Crystal, Functional, Remark, Result
gas-phase reaction SiH2(NEt2)2 + HF → SiHF(NEt2)2 + H2, CCSD(T)//PBE0-D3(BJ), -, enthalpy of reaction at 298 K -150.7 kJ/mol
gas-phase reaction Al(EtCp)I2 → Al(cyclo[C(CH2)CHCHCHCH])I2 + CH3, optB88-vdW//PBE0-D3(BJ), not checked against measurements, enthalpy of reaction at 298 K 296.2 kJ/mol
the gas-phase silylation AlCl3 + SiH2Cl2 → Al(SiHCl2)Cl2 + HCl, CCSD(T)//ωB97X-D3(BJ), not checked against measurements, ΔH_rxn at 298 K 150.4 kJ/mol
gas-phase reaction CrO2Et2 → CrO2HEt + C2H4, ωB97M-V//PBE0-D3(BJ), not checked against measurements, "enthalpy of reaction at 298 K 120.3 kJ/mol; free energy change ΔG for the reaction at 298 K, 1 bar 77 kJ/mol; free energy change ΔG for the reaction at 500 K, 1 bar 46 kJ/mol; free energy change ΔG for the reaction at 700 K, 1 bar 16 kJ/mol"
gas-phase reaction TiI4 + NH3 → TiI3(NH2) + HI, CCSD(T)//PBE0-D3(BJ), not checked against measurements, enthalpy of reaction at 298 K 58.4 kJ/mol
gas-phase oxidative addition CoCp(CO) + HI → CoHCpI(CO), PW6B95-D3(BJ)//ωB97X-D3(BJ), the same calculation in ωB97M-V missed its lab check on transition metals' reaction enthalpies, ΔH_rxn at 298 K -82.3 kJ/mol
gas-phase formation of CH₃Si(CH₃)₂SiH₃ and SiH₄ from SiH(CH₃)₃ and Si₂H₆ by silylation, PW6B95-D3(BJ)//ωB97X-D3(BJ), not checked against measurements, ΔH_rxn at 298 K 3.1 kJ/mol
the gas-phase reaction Al(C2H5)F2 → AlHF2 + C2H4, rev-vdW-DF2//PBE0-D3(BJ), the same calculation in ωB97M-V missed its lab check, enthalpy of reaction at 298 K 118.4 kJ/mol